Calculated properties

We ran rev-vdW-DF2 on Ni/Si-terminated NiSi(111) with adsorbed CH3CH(CH3)NC(CH2)NC(CH3)CH3 and found that its sum of net atomic Bader charges over the adsorbate is -1.96 e, its work function shift on adsorption at 1 adsorbate per 1.54 nm² is -0.91 eV and its largest harmonic frequency of the adsorbed species is 3118 cm⁻¹. We ran ωB97M-V//ωB97X-D3(BJ) on the gas-phase dissociation Se(OEt)2 → Se(OEt) + OEt (remark: not checked against measurements; a structure keeps a stray imaginary mode) and found that its BDE at 0 K is 2.34 eV. We ran HSE06//r2SCAN+rVV10 on the removal of one surface atom as GeF4(g) on initially bare Si0.5Ge0.5(100), with buckled dimers (p(2×2)), after adsorbing 8.2 F per nm² (A = 1.23 nm² per surface cell) (remark: not checked against measurements; a rebuilt layer, which a real surface needn't reach; an upper bound; one random arrangement of the alloy) and found that its removal energy at the easiest site found, with any ligands taken from the surface is 5.80 eV. We ran HSE on an O vacancy filled by one H in amorphous In-Ga-Zn oxide, In:Ga:Zn atomic ratio 2:1:1 (Fermi energy set to the CBM, with respect to ½O2 and ½H2) (remark: a learned potential made the glass; not checked against measurements) and found that its standard deviation of the formation energy over sites, charge state +1 is 0.39 eV. When a substitutional C impurity at a lattice site 3.1 Å beneath the (100) surface of W (relaxed C position: off-site) is calculated with rev-vdW-DF2, the C z-coordinate relative to the top atoms of the clean slab (positive towards vacuum) is -4.31 angstrom, the deviation of the carbon atom from the regular lattice position is 1.23 angstrom, the C–W NN distance is 2.13 angstrom, the q_Bader(C) is -1.30 e and the maximum atomic displacement d_max in the host is 0.20 angstrom. When a Ga atom (bonded to 5 O; 3.30 Å from the defect) at interstitial H (charge -1; as H on metal; nearest metals Zn at 1.6 Å, In at 2.2 Å, Ga at 2.2 Å, Ga at 3.3 Å and Zn at 3.6 Å) in amorphous In-Ga-Zn oxide (In:Ga:Zn = 1:2:1) is calculated with r²SCAN (remark: such values missed their lab check; a learned potential made the glass; usually not the lowest form at this charge; includes a lasting rearrangement of the glass), the NQCC C_Q for Ga-71 is -14.0 MHz and the η (EFG) is 0.50. When a single molybdenum atom on the (100) face of platinum is calculated with r2SCAN+rVV10 (remark: the adatom is metastable, as it's lower once it enters or rearranges the surface), the nearest Pt neighbor distance at the minimum-energy binding site is 2.44 angstrom, the elevation above the unadsorbed surface's outermost atom at the energetically lowest site is 1.45 angstrom, the net Bader charge at the lowest-energy adsorption site is 1.08 e and the abs(ms) of the adatom from Hirshfeld partitioning, lowest-energy adsorption site is 1.03 μ_B. When SiH-covered Si-terminated ZrSi2(021) (c < a < b setting) (lateral cell area: 0.92 nm²) is calculated with rev-vdW-DF2 (remark: not checked against measurements), the integral formation energy per adsorbate at 1.1 nm⁻², SiH4(g)/H2(g) references is -0.77 eV, the integral formation energy per adsorbate at 6.6 nm⁻², SiH4(g)/H2(g) references is -0.60 eV, the integral formation energy per adsorbate at 8.7 nm⁻², SiH4(g)/H2(g) references is -0.47 eV and the integral formation energy per adsorbate at 10.9 nm⁻², SiH4(g)/H2(g) references is -0.34 eV. We ran ωB97M(2)//PBE0-D3(BJ) on the gas-phase reaction AlH2(CH3CH(CH3)O) → AlH(CH3CH(CH3)O) + H (remark: not checked against measurements) and found that its ΔrH(298 K) is 355.5 kJ mol⁻¹. We ran rev-vdW-DF2//r2SCAN+rVV10 on Hf(OEt)4 adsorbed on β-Si3N4(0001) with 6.0 NH2 and 6.0 NH per nm² (molecularly adsorbed at 0.67 per nm²) (remark: not checked against measurements; counts from the monomer, though the vapour can be largely dimers) and found that its adsorption energy (negative if bound) is -1.16 eV. We ran r²SCAN on an O atom (bonded to 2 In, 1 Ga and 1 Zn; 3.46 Å from the defect) at an O vacancy holding one H (charge -1; as H on metal; the missing O was bonded to 2 In, 1 Ga and 1 Zn; nearest metals In at 1.6 Å, In at 2.0 Å, Zn at 2.2 Å, Ga at 3.3 Å and Ga at 3.4 Å) in InGaZnO4 in the amorphous phase (remark: not checked against measurements; a learned potential made the glass; metals trap two of the electrons, and in HSE06 such forms are almost never as stable as charge +1; without the cell's charged background, about 0.2 eV higher per unit of positive charge; with the core hole its sign may differ) and found that its initial-state O 1s core-level shift (CLS) from the mean O binding energy in the defect-free film is -0.30 eV and its initial-state oxygen 1s core-electron binding energy minus that of the same atom without the defect is -0.24 eV. When a C atom (bonded to 3 H and Al; one of 2 alike) of intact adsorbed AlMe2Cl on (2×1)-reconstructed Si(100) surface with one Si–OH and one Si–H per dimer, all Si–OH on the same side of the row (surface concentration Γ = 0.85 nm⁻²) is calculated with r2SCAN on r2SCAN+rVV10 geometries, the Bader atomic charge q(C) in the electronic ground state is -0.71 e, the QTAIM charge of C in the presence of the core hole, including the hole's charge is -1.39 e and the ΔN_Bader of the adsorbate (core-hole state minus ground state, overestimates charge transfer) is 0.08.